First-principles data

bare Si(001)-2×1, band of the Sb-H stretch of SbH2 bonded to Si (the lower in wavenumber of 2 such; one mode per cell) at the reacting site after the step SbH3(g) → SbH2* + H* (at the two atoms of one dimer (bare Si and bare Si)), 2.4 nm² cell by DFT-PBEsol (remark: not checked against measurements; the product may have lower forms) → I_IR per cell (E ⊥ surface) 2.5 km/mol